DFT results

DFT-r2SCAN predicts that amorphous Hf54Si30Lu16 oxide (remark: a learned potential made the glass) has an ε_s of 13.248.

r²SCAN+rVV10 gives amorphous In74Si18Sn8 oxide (remark: a learned potential made the glass; this method failed its lab check; its conductivities tend to be low) a vibrational thermal conductivity at 100 K in the Allen–Feldman model of 0.410 W/m·K, a vibrational thermal conductivity at 150 K in the Allen–Feldman model of 0.530 W/m·K, a vibrational thermal conductivity at 200 K in the Allen–Feldman model of 0.611 W/m·K, a vibrational thermal conductivity at 250 K in the Allen–Feldman model of 0.666 W/m·K, a vibrational thermal conductivity at 400 K in the Allen–Feldman model of 0.752 W/m·K and a vibrational thermal conductivity at 500 K in the Allen–Feldman model of 0.777 W/m·K.

r²SCAN+rVV10 predicts that amorphous GaSe (atomic ratio Ga:Se = 13:87) (remark: a learned potential made the glass; this method failed its lab check; its conductivities tend to be low) has a vibrational thermal conductivity at 100 K in the Allen–Feldman model of 0.133 W/m·K, a vibrational thermal conductivity at 150 K in the Allen–Feldman model of 0.140 W/m·K, a vibrational thermal conductivity at 200 K in the Allen–Feldman model of 0.143 W/m·K, a vibrational thermal conductivity at 250 K in the Allen–Feldman model of 0.145 W/m·K, a vibrational thermal conductivity at 400 K in the Allen–Feldman model of 0.146 W/m·K and a vibrational thermal conductivity at 500 K in the Allen–Feldman model of 0.147 W/m·K.

DFT-r2SCAN predicts that substitutional Nb on the Sn site (Nb_{Sn}) in amorphous SnO2 (site-averaged, E_F at VBM, chemical potentials referenced to bcc Nb and gray Sn) (remark: the same calculation in HSE06 failed its lab check; a learned potential made the glass; only 1 of 6 sites gave a value) has a formation energy E^f[X^q] at q = 0 of -2.98 eV and a formation energy E^f[X^q] at q = -1 of -1.04 eV.

DFT-HSE06 predicts that substitutional Fe on the Ti site (Fe_{Ti}) in amorphous TiO2 (mean value for the sites sampled) (remark: this method missed its lab check; a learned potential made the glass) has a vertical trap level above the valence band edge for q = -1 → -2 of 4.12 eV, an E_C − E_t, vertical transition -1 → -2 of 0.12 eV, a vertical trap level above the valence band edge for q = -2 → -1 of 2.25 eV and an E_C − E_t, vertical transition -2 → -1 of 2.00 eV.

r²SCAN+rVV10 gives amorphous Al–Si–Li–O (24.1 at.% Al, 9.8 at.% Si, 6.9 at.% Li and 59.2 at.% O) (remark: a learned potential made the glass) a harmonic phonon specific heat at 500 K of 1.07 J/g·K and a harmonic phonon specific heat at 600 K of 1.13 J/g·K.

DFT-r2SCAN predicts that amorphous CaMg (atomic ratio Ca:Mg = 55:45) (remark: a learned potential made the glass; not converged) has a Seebeck coefficient S at 300 K of 5.5 μV/K.

r²SCAN+rVV10 gives amorphous Hf–Nb–Y–O (16.6 at.% Hf, 10.1 at.% Nb, 5.9 at.% Y and 67.4 at.% O) (remark: a learned potential made the glass; this method failed its lab check; its conductivities tend to be low) a vibrational thermal conductivity at 100 K in the Allen–Feldman model of 0.414 W/m·K, a vibrational thermal conductivity at 150 K in the Allen–Feldman model of 0.572 W/m·K, a vibrational thermal conductivity at 200 K in the Allen–Feldman model of 0.691 W/m·K, a vibrational thermal conductivity at 250 K in the Allen–Feldman model of 0.777 W/m·K, a vibrational thermal conductivity at 400 K in the Allen–Feldman model of 0.917 W/m·K and a vibrational thermal conductivity at 500 K in the Allen–Feldman model of 0.961 W/m·K.

DFT-r2SCAN gives amorphous Ca7Zr2La (remark: a learned potential made the glass; the alloy has partly unmixed; some cells are partly ordered; this method failed its lab check) a total thermal conductivity at 300 K of 5.80 W/m·K, an electronic part of the thermal conductivity (κ_el) at 300 K of 5.44 W/m·K and a vibrational contribution to the thermal conductivity at 300 K of 0.36 W/m·K.

DFT-HSE06 gives Nb on Hf's site in amorphous Hf2Si2O5N2 (remark: this method missed its lab check in oxides; a learned potential made the glass; only 2 of 6 sites gave a value) a standard deviation over sites of the vertical charge transition level above the VBM, charge 0 to -1 of 0.04 eV.

r²SCAN+rVV10 gives amorphous Al50Si50 oxynitride with 38% N (remark: a learned potential made the glass) a harmonic phonon specific heat at 100 K of 0.210 J/g·K, a harmonic phonon specific heat at 150 K of 0.372 J/g·K, a harmonic phonon specific heat at 200 K of 0.517 J/g·K, a harmonic phonon specific heat at 250 K of 0.640 J/g·K, a harmonic phonon specific heat at 300 K of 0.741 J/g·K and a harmonic phonon specific heat at 400 K of 0.889 J/g·K.

r²SCAN+rVV10 gives amorphous Si–Y–B–O–N (21.5 at.% Si, 16 at.% Y, 2.4 at.% B, 39.1 at.% O and 21 at.% N) (remark: a learned potential made the glass) an average Born dynamical charge of boron of 1.91 e, an average Born dynamical charge of nitrogen of -2.39 e, an average Born dynamical charge of oxygen of -2.08 e, an average Born dynamical charge of silicon of 3.18 e and an average Born dynamical charge of yttrium of 3.69 e.